Calculated properties

r²SCAN predicts that rhombohedral Sc2S3 (scandium(III) sulfide) (space group R-3c, #167) has an enthalpy of formation of -2.16 eV per atom. Experimentally, Sc2S3 (Fddd) has a formation enthalpy of -1171.5 kJ/mol (298 K).

r²SCAN gives tetragonal La2O4Sc (space group I4/mmm, #139) (spin-unpolarized) an enthalpy of formation of -3.48 eV per atom.

r2SCAN+rVV10 gives tetragonal As4MgNi5 (space group P4_2mc, #105) an enthalpy of formation of -0.32 eV per atom.

r2SCAN+rVV10 predicts that rhombohedral LaNbS6Sc2 (space group R-3m, #166) has an enthalpy of formation of -1.78 eV per atom.

r²SCAN predicts that NaNbO3 (space group R3c) has an enthalpy of formation of -2.74 eV per atom. When NaNbO3 (Pbcm) is measured, the formation enthalpy is -1315.9 kJ/mol (298 K).

r2SCAN+U gives rhombohedral Ni3O5Si (space group R-3, #148) an enthalpy of formation of -1.72 eV per atom.

r²SCAN gives trigonal In2N3Sc (space group P-3m1, #164) an enthalpy of formation of -0.66 eV per atom.

r2SCAN+U gives trigonal Cu3O3V (space group P-3, #147) an enthalpy of formation of -1.20 eV per atom.

r2SCAN+U gives monoclinic BaLa2MnO6 (space group P2_1, #4) an enthalpy of formation of -3.08 eV per atom.

r2SCAN+rVV10 predicts that monoclinic CHfO4 (space group P2_1/c, #14) (spin-unpolarized) has an enthalpy of formation of -2.57 eV per atom.

r²SCAN gives orthorhombic BLaRh (space group Cmmm, #65) an enthalpy of formation of -0.66 eV per atom.

r²SCAN gives monoclinic CuO5TaTi (space group C2/m, #12) an enthalpy of formation of -2.65 eV per atom.

r²SCAN predicts that triclinic Al2NbO5 (space group P-1, #2) (spin-unpolarized) has an enthalpy of formation of -2.95 eV per atom.

r²SCAN gives Sr2YSnN3 (space group P-4m2) an enthalpy of formation of -0.94 eV per atom.

r²SCAN gives Ca2Y2O5 (space group I4/mmm) an enthalpy of formation of -3.27 eV per atom.

r2SCAN+rVV10 predicts that trigonal Au4ClP (space group P-3, #147) has an enthalpy of formation of -0.11 eV per atom.

r2SCAN+rVV10 predicts that triclinic FMoS4V (space group P1, #1) has an enthalpy of formation of -1.30 eV per atom.

r2SCAN+rVV10 predicts that tetragonal AlCu3P2 (space group P4_2/mcm, #132) has an enthalpy of formation of -0.18 eV per atom.

GGA-PBEsol gives Ti2Cr2GaC3 (space group P63/mmc) an enthalpy of formation of -0.56 eV per atom.

r²SCAN gives trigonal CaF2Se4Sn2 (space group P-3m1, #164) an enthalpy of formation of -1.69 eV per atom.

r2SCAN+rVV10 predicts that GaSi2Sb (space group Pmm2) has an enthalpy of formation of 0.03 eV per atom.

r²SCAN predicts that rhombohedral BaO6TiY2 (space group R3, #146) has an enthalpy of formation of -3.53 eV per atom.

r²SCAN predicts that ScMo2N3 (space group P63/mmc) has an enthalpy of formation of -0.89 eV per atom.

r²SCAN gives hexagonal BiGaZr5 (space group P-6, #174) an enthalpy of formation of -0.40 eV per atom.